HSE06 hybrid DFT predicts that CuCsO (I4/mmm) has a calculated bandgap energy of 2.48 eV.

r2SCAN meta-GGA predicts that a (118)-oriented surface of Bi<sub>2</sub>ZnBa (I4/mmm) has a surface energy of 0.46 J/m2.